{"formula": "glassy Ga2O3", "case": "O atom (bonded to 3 Ga; 2.84 Å from the defect) at interstitial H (charge -1; as H on metal; nearest metals Ga at 1.5 Å, Ga at 2.6 Å, Ga at 3.4 Å, Ga at 3.4 Å and Ga at 3.5 Å)", "xc": "r2SCAN meta-GGA", "remark": "such values missed their lab check; a learned potential made the glass; usually not the lowest form at this charge", "NQCC C_Q for ¹⁷O [MHz]": 4.95, "η_Q": 0.37}
{"formula": "amorphous In-Ga oxide (In:Ga = 1:5)", "case": "O atom (bonded to 3 Ga; 2.55 Å from the defect) at interstitial H (charge -1; as a hydroxyl; nearest metals Ga at 2.5 Å, Ga at 2.6 Å, Ga at 2.8 Å, Ga at 3.0 Å and Ga at 3.2 Å)", "xc": "LAK on r2SCAN geometries", "remark": "such values missed their lab check; a learned potential made the glass; metals trap two of the electrons, and in HSE06 such forms are almost never as stable as charge +1; includes a lasting rearrangement of the glass", "NQCC C_Q for ¹⁷O [MHz]": 5.08}
{"formula": "In-Ga-Zn oxide (amorphous, 3:2:1 metal atomic ratio)", "case": "O atom (bonded to 1 In, 1 Ga and 1 Zn; 3.96 Å from the defect) at interstitial H (charge +1; as a hydroxyl; nearest metals Zn at 2.3 Å, Ga at 2.4 Å, In at 2.6 Å, Ga at 3.0 Å and In at 3.0 Å)", "xc": "r2SCAN meta-GGA", "remark": "such values missed their lab check; a learned potential made the glass; the sign means little, as η is near 1", "NQCC C_Q for ¹⁷O [MHz]": -3.88, "η_Q": 0.97}
{"formula": "amorphous In-Ga-Zn oxide (In:Ga:Zn = 5:1:3)", "case": "O atom (bonded to 2 In and 1 Zn; 3.89 Å from the defect) at an O vacancy (charge +2; the missing O was bonded to 1 In, 1 Ga and 1 Zn; nearest metals Ga at 1.8 Å, Zn at 2.1 Å, In at 2.4 Å, Zn at 3.3 Å and In at 3.4 Å)", "xc": "HSE06 on r2SCAN geometries", "remark": "such values missed their lab check; a learned potential made the glass", "NQCC C_Q for ¹⁷O [MHz]": 3.65}
{"formula": "amorphous In-Zn oxide (In:Zn = 2:1)", "case": "O atom (bonded to 2 In and 2 Zn; 2.60 Å from the defect) at interstitial H (charge -1; as a hydroxyl; nearest metals Zn at 2.4 Å, Zn at 2.7 Å, Zn at 2.7 Å, In at 2.8 Å and In at 2.9 Å)", "xc": "HSE06 on r2SCAN geometries", "remark": "such values missed their lab check; a learned potential made the glass; it may ionize in a larger cell; metals trap two of the electrons, and in HSE06 such forms are almost never as stable as charge +1; includes a lasting rearrangement of the glass", "NQCC C_Q for ¹⁷O [MHz]": -2.69}
{"formula": "In-Ga-Zn oxide (amorphous, 1:3:6 metal atomic ratio)", "case": "O atom (bonded to 2 Ga and 1 Zn; 3.25 Å from the defect) at an O vacancy (charge 0; the missing O was bonded to 1 Ga and 3 Zn; nearest metals Zn at 1.5 Å, Ga at 2.2 Å, Zn at 2.4 Å, Zn at 2.6 Å and Ga at 3.1 Å)", "xc": "LAK on r2SCAN geometries", "remark": "such values missed their lab check; a learned potential made the glass; it may ionize in a larger cell", "NQCC C_Q for ¹⁷O [MHz]": 5.76}
{"formula": "amorphous InGaO_x (In/Ga = 2/1)", "case": "O atom (bonded to 4 In; 3.57 Å from the defect) at interstitial H (charge +1; as a hydroxyl; nearest metals In at 2.5 Å, Ga at 2.6 Å, In at 2.6 Å, Ga at 2.8 Å and In at 2.8 Å)", "xc": "r2SCAN meta-GGA", "remark": "such values missed their lab check; a learned potential made the glass", "NQCC C_Q for ¹⁷O [MHz]": -2.99, "η_Q": 0.24}
{"formula": "In-Ga-Zn oxide (amorphous, 3:1:1 metal atomic ratio)", "case": "O atom (bonded to 1 In and 2 Ga; 3.04 Å from the defect) at an O vacancy holding two H (charge 0; as two H on metals; the missing O was bonded to 1 In and 2 Ga; nearest metals Ga at 2.0 Å, Ga at 2.2 Å, In at 2.7 Å, In at 3.4 Å and In at 3.6 Å)", "xc": "HSE06 on r2SCAN geometries", "remark": "such values missed their lab check; a learned potential made the glass", "NQCC C_Q for ¹⁷O [MHz]": 5.77}
{"formula": "amorphous InZnO_x (In/Zn = 1/5)", "case": "O atom (bonded to 4 Zn; 3.07 Å from the defect) at an O vacancy (charge 0; the missing O was bonded to 4 Zn; nearest metals Zn at 1.6 Å, Zn at 1.7 Å, Zn at 1.8 Å, Zn at 2.5 Å and In at 3.0 Å)", "xc": "LAK on r2SCAN geometries", "remark": "such values missed their lab check; a learned potential made the glass; it may ionize in a larger cell", "NQCC C_Q for ¹⁷O [MHz]": 3.77}
{"formula": "amorphous GaZnO_x (Ga/Zn = 5/1)", "case": "O atom (bonded to 3 Ga at 1.86 to 1.90 Å), defect-free, quenched sample 8", "xc": "LAK on r2SCAN geometries", "remark": "such values missed their lab check; a learned potential made the glass", "NQCC C_Q for ¹⁷O [MHz]": 5.24}
{"formula": "underdense amorphous InGaZnO4 of density 5.24 g/cm³", "case": "O atom (bonded to 2 In and 1 Ga; to 2 In and 2 Ga without the defect; 3.21 Å from the defect) at interstitial H (charge +1; as a hydroxyl; nearest metals Ga at 2.4 Å, Ga at 2.6 Å, In at 2.8 Å, In at 3.1 Å and Zn at 3.3 Å)", "xc": "LAK on r2SCAN geometries", "remark": "such values missed their lab check; a learned potential made the glass; includes a lasting rearrangement of the glass", "NQCC C_Q for ¹⁷O [MHz]": -1.78}
{"formula": "amorphous InGaO_x (In/Ga = 1/2)", "case": "O atom (bonded to 2 In and 1 Ga; 3.31 Å from the defect) at an O vacancy holding two H (charge +2; as one H on metal and a hydroxyl; the missing O was bonded to 3 Ga; nearest metals Ga at 2.0 Å, Ga at 2.1 Å, Ga at 2.3 Å, Ga at 2.8 Å and Ga at 3.1 Å)", "xc": "r2SCAN meta-GGA", "remark": "such values missed their lab check; a learned potential made the glass", "NQCC C_Q for ¹⁷O [MHz]": 6.60, "η_Q": 0.18}
{"formula": "amorphous In-Ga-Zn oxide (In:Ga:Zn = 2:1:1)", "case": "O atom (bonded to 2 Ga and 1 Zn at 1.83 to 2.05 Å), defect-free, quenched sample 8", "xc": "r2SCAN with semicore states", "remark": "such values missed their lab check; a learned potential made the glass", "NQCC C_Q for ¹⁷O [MHz]": -5.13}
{"formula": "amorphous InZnO_x (In/Zn = 1/3)", "case": "O atom (bonded to 2 In and 2 Zn; 3.24 Å from the defect) at an O vacancy with one H 2.5 Å away (charge -1; as H on metal; the missing O was bonded to 1 In and 3 Zn; the metals nearest to the vacant site are Zn at 1.5 Å, Zn at 1.7 Å, In at 2.1 Å, Zn at 2.1 Å and Zn at 3.1 Å)", "xc": "r2SCAN meta-GGA", "remark": "such values missed their lab check; a learned potential made the glass; it may ionize in a larger cell; metals trap two of the electrons, and in HSE06 such forms are almost never as stable as charge +1", "NQCC C_Q for ¹⁷O [MHz]": -2.81, "η_Q": 0.54}
{"formula": "glassy In2O3", "case": "O atom (bonded to 4 In at 2.18 to 2.28 Å) (the lower in coupling of 2 such), defect-free, quenched sample 5", "xc": "r2SCAN with semicore states", "remark": "such values missed their lab check; a learned potential made the glass; the sign means little, as η is near 1", "NQCC C_Q for ¹⁷O [MHz]": -2.27}
{"formula": "amorphous InGaO_x (In/Ga = 3/1)", "case": "O atom (bonded to 3 In and 1 Ga; 3.69 Å from the defect) at interstitial H (charge +1; as a hydroxyl; nearest metals Ga at 2.4 Å, In at 2.6 Å, In at 2.7 Å, In at 3.4 Å and In at 3.6 Å)", "xc": "r2SCAN meta-GGA", "remark": "such values missed their lab check; a learned potential made the glass", "NQCC C_Q for ¹⁷O [MHz]": -2.48, "η_Q": 0.66}
{"formula": "amorphous GaZnO_x (Ga/Zn = 1/2)", "case": "O atom (bonded to 1 Ga and 2 Zn; 2.95 Å from the defect) at interstitial H (charge -1; as a hydroxyl; nearest metals Zn at 2.5 Å, Ga at 2.5 Å, Zn at 2.6 Å, Ga at 2.7 Å and Zn at 2.8 Å)", "xc": "r2SCAN meta-GGA", "remark": "such values missed their lab check; a learned potential made the glass; it may ionize in a larger cell; metals trap two of the electrons, and in HSE06 such forms are almost never as stable as charge +1; the sign means little, as η is near 1", "NQCC C_Q for ¹⁷O [MHz]": -3.86, "η_Q": 1}
{"formula": "amorphous Ga-Zn oxide (Ga:Zn = 1:5)", "case": "O atom (bonded to 2 Ga and 1 Zn; 3.62 Å from the defect) at interstitial H (charge -1; as H on metal; nearest metals Zn at 1.6 Å, Zn at 1.7 Å, Zn at 3.1 Å, Zn at 3.5 Å and Ga at 3.5 Å)", "xc": "HSE06 on r2SCAN geometries", "remark": "such values missed their lab check; a learned potential made the glass; usually not the lowest form at this charge; includes a lasting rearrangement of the glass", "NQCC C_Q for ¹⁷O [MHz]": 5.41}
{"formula": "In-Ga-Zn oxide (amorphous, 10:1:1 metal atomic ratio)", "case": "O atom (bonded to 4 In; 3.04 Å from the defect) at an O vacancy holding one H (charge -1; as H on metal; the missing O was bonded to 3 In; nearest metals In at 1.8 Å, In at 2.2 Å, In at 2.2 Å, In at 2.9 Å and In at 3.6 Å)", "xc": "LAK on r2SCAN geometries", "remark": "such values missed their lab check; a learned potential made the glass; it may ionize in a larger cell; metals trap two of the electrons, and in HSE06 such forms are almost never as stable as charge +1", "NQCC C_Q for ¹⁷O [MHz]": -2.70}
{"formula": "In-Ga-Zn oxide (amorphous, 2:3:1 metal atomic ratio)", "case": "O atom (bonded to 2 Ga; 3.46 Å from the defect) at interstitial H (charge -1; as a hydroxyl; nearest metals Ga at 2.3 Å, Zn at 2.5 Å, In at 2.6 Å, Ga at 3.1 Å and In at 3.1 Å)", "xc": "r2SCAN meta-GGA", "remark": "such values missed their lab check; a learned potential made the glass; metals trap two of the electrons, and in HSE06 such forms are almost never as stable as charge +1; includes a lasting rearrangement of the glass", "NQCC C_Q for ¹⁷O [MHz]": -5.95, "η_Q": 0.74}
{"formula": "In-Ga-Zn oxide (amorphous, 2:1:2 metal atomic ratio)", "case": "O atom (bonded to 3 In and 1 Zn; 3.87 Å from the defect) at an O vacancy holding one H (charge -1; as H on metal; the missing O was bonded to 3 In and 1 Zn; nearest metals In at 1.8 Å, In at 2.2 Å, Zn at 2.2 Å, In at 2.3 Å and Zn at 3.7 Å)", "xc": "LAK on r2SCAN geometries", "remark": "such values missed their lab check; a learned potential made the glass; it may ionize in a larger cell; metals trap two of the electrons, and in HSE06 such forms are almost never as stable as charge +1; the sign means little, as η is near 1", "NQCC C_Q for ¹⁷O [MHz]": -1.92}
{"formula": "amorphous InZnO_x (In/Zn = 1/2)", "case": "O atom (bonded to 1 In and 3 Zn; 3.10 Å from the defect) at an O vacancy holding one H (charge -1; as H on metal; the missing O was bonded to 2 In and 2 Zn; nearest metals Zn at 1.9 Å, In at 2.1 Å, Zn at 2.4 Å, In at 2.5 Å and Zn at 2.9 Å)", "xc": "r2SCAN meta-GGA", "remark": "such values missed their lab check; a learned potential made the glass; it may ionize in a larger cell; metals trap two of the electrons, and in HSE06 such forms are almost never as stable as charge +1; includes a lasting rearrangement of the glass", "NQCC C_Q for ¹⁷O [MHz]": 3.39, "η_Q": 0.15}
{"formula": "In-Ga-Zn oxide (amorphous, 1:1:4 metal atomic ratio)", "case": "O atom (bonded to 1 In, 1 Ga and 1 Zn; 2.80 Å from the defect) at an O vacancy with one H 4.2 Å away (charge -1; as H on metal; the missing O was bonded to 1 In and 3 Zn; the metals nearest to the vacant site are Ga at 1.5 Å, In at 1.8 Å, Zn at 2.5 Å, Zn at 2.6 Å and Zn at 3.3 Å)", "xc": "r2SCAN meta-GGA", "remark": "such values missed their lab check; a learned potential made the glass; metals trap two of the electrons, and in HSE06 such forms are almost never as stable as charge +1", "NQCC C_Q for ¹⁷O [MHz]": 5.17, "η_Q": 0.46}
{"formula": "amorphous Ga-Zn oxide (Ga:Zn = 1:1)", "case": "O atom (bonded to 2 Ga and 1 Zn; 3.18 Å from the defect) at an O vacancy (charge 0; the missing O was bonded to 1 Ga and 3 Zn; nearest metals Zn at 1.4 Å, Zn at 1.8 Å, Zn at 2.1 Å, Ga at 2.2 Å and Ga at 3.5 Å)", "xc": "r2SCAN meta-GGA", "remark": "such values missed their lab check; a learned potential made the glass", "NQCC C_Q for ¹⁷O [MHz]": 5.11, "η_Q": 0.48}
{"formula": "amorphous InZnO_x (In/Zn = 5/1)", "case": "O atom (bonded to 3 In and 1 Zn; 2.61 Å from the defect) at an O vacancy with one H 4.1 Å away (charge +1; as H on metal; the missing O was bonded to 4 In; the metals nearest to the vacant site are In at 2.2 Å, In at 2.3 Å, In at 2.5 Å, In at 2.7 Å and Zn at 2.9 Å)", "xc": "LAK on r2SCAN geometries", "remark": "such values missed their lab check; a learned potential made the glass", "NQCC C_Q for ¹⁷O [MHz]": -1.30}
{"formula": "In-Ga-Zn oxide (amorphous, 1:4:1 metal atomic ratio)", "case": "O atom (bonded to 2 In and 2 Ga; to 1 In and 2 Ga without the defect; 2.99 Å from the defect) at interstitial H (charge -1; as a hydroxyl; nearest metals Ga at 2.4 Å, Ga at 2.7 Å, In at 2.8 Å, In at 3.0 Å and Ga at 3.1 Å)", "xc": "r2SCAN meta-GGA", "remark": "such values missed their lab check; a learned potential made the glass; metals trap two of the electrons, and in HSE06 such forms are almost never as stable as charge +1", "NQCC C_Q for ¹⁷O [MHz]": 2.19, "η_Q": 0.88}
{"formula": "amorphous GaZnO_x (Ga/Zn = 2/1)", "case": "O atom (bonded to 3 Ga; to 3 Ga and 1 Zn without the defect; 3.39 Å from the defect) at interstitial H (charge +1; as a hydroxyl; nearest metals Ga at 2.4 Å, Ga at 2.4 Å, Ga at 2.6 Å, Ga at 2.9 Å and Ga at 2.9 Å)", "xc": "r2SCAN meta-GGA", "remark": "such values missed their lab check; a learned potential made the glass; includes a lasting rearrangement of the glass", "NQCC C_Q for ¹⁷O [MHz]": 4.68, "η_Q": 0.55}
{"formula": "In-Ga-Zn oxide (amorphous, 1:3:2 metal atomic ratio)", "case": "O atom (bonded to 3 Ga; 2.95 Å from the defect) at an O vacancy holding one H (charge +1; as H on metal; the missing O was bonded to 3 Ga; nearest metals Ga at 1.8 Å, Ga at 1.8 Å, Ga at 3.3 Å, Ga at 3.4 Å and Ga at 3.4 Å)", "xc": "LAK on r2SCAN geometries", "remark": "such values missed their lab check; a learned potential made the glass", "NQCC C_Q for ¹⁷O [MHz]": 5.07}